Calculated properties

Task: estimate the HSE06 (relaxed in HSE06) result for H_i in a-In-Sn-O (In:Sn = 9:1) (remark: a learned potential made the glass; not checked against measurements).
Answer: σ(E_m,min) over sites, proton hop to another O, q = +1 0.24 eV

Task: estimate the HISS result for O_i in a-Ga-Zn-O (Ga:Zn = 1:5) (remark: a learned potential made the glass; not checked against measurements; it may sooner change its charge at most sites; a lower hop is often missed).
Answer: standard deviation over sites of the lowest single-hop barrier (charge 0, the O-O bond passes to another pair of O) 0.36 eV

Task: estimate the DD-PBE0 result for amorphous indium silicon zinc oxide (In:Si:Zn = 3:1:2 in atomic ratio) with interstitial hydrogen (remark: a learned potential made the glass; not checked against measurements; in r2SCAN it would probably ionise first at some sites; a larger cell would probably lower r2SCAN's barrier at some sites).
Answer: σ of the lowest single-hop energy barrier over sites, metal-bound H → hydroxyl, charge -1 0.38 eV

Task: estimate the HSE06 result for missing oxygen atom in amorphous In-Nb oxide with an In-to-Nb atomic ratio of 5:1 (remark: a learned potential made the glass; not checked against measurements).
Answer: site-to-site spread (SD) of the lowest single-jump vacancy barrier, q = +2 0.29 eV

Task: estimate the DD-PBE0 result for interstitial H in loosely packed, low-density amorphous InGaZnO4 (5.24 g/cm³) (remark: a learned potential made the glass; not checked against measurements; in r2SCAN it would probably ionise first at some sites).
Answer: std. dev. of the lowest single-hop energy barrier over sites, H migration among metal sites, charge state -1 0.26 eV

Q: What does HSE06 (relaxed in HSE06) give for H_i in a-In-Ta-O (In:Ta = 5:1) (remark: a learned potential made the glass; not checked against measurements; in r2SCAN it would probably ionise first at most sites)?
A: The std. dev. of the lowest single-hop energy barrier over sites, H migration among metal sites, charge state -1 is 0.28 eV.

Q: What does r²SCAN give for O_i in a-Ga-Zn-O (Ga:Zn = 1:1) (remark: a learned potential made the glass; not checked against measurements; it may sooner change its charge at most sites; a lower hop is often missed)?
A: The standard deviation over sites of the lowest single-hop barrier (charge 0, the O-O bond passes to another pair of O) is 0.17 eV.

Q: What does DD-PBE0 give for an O vacancy holding two H in amorphous In-Ga-Zn oxide (In:Ga:Zn = 1:3:6) (remark: a learned potential made the glass; not checked against measurements; a larger cell would probably lower r2SCAN's barrier at some sites)?
A: The site-to-site spread (1σ) in the lowest elementary-step reaction barrier from two metal-coordinated H to H2 at charge 0 is 0.37 eV.

Q: What does HSE06 give for O_i in a-In-Zn-O (In:Zn = 2:1) (remark: a learned potential made the glass; not checked against measurements; it may sooner change its charge at most sites; a lower hop is often missed)?
A: The standard deviation over sites of the lowest single-hop barrier (charge -2, the spare oxide ion moves on) is 0.34 eV and the standard deviation over sites of the lowest single-hop barrier (charge 0, the O-O bond passes to another pair of O) is 0.30 eV.